Calculated properties

Calculations on Ti₂CCl₂ MXene with r2SCAN meta-GGA yield a net magnetic moment of 0.0 μB per atom.
Calculations on monoclinic SrSb₂O₂S₂ (C2/m) with r²SCAN+rVV10 yield a density of 4.65 g/cm³ and a cohesive energy of 4.18 eV/atom.
With r2SCAN meta-GGA, we obtain for Li4FeSb2 (P4122) a largest atomic moment of 3.26 μB, a magnetisation of 0.00 T and a lead of parallel spins over the best other order of -84 meV per magnetic atom.
Calculations on Cs2Sn2O3 (R3m) with r²SCAN+rVV10 yield a net magnetic moment of 0.0 μB per atom.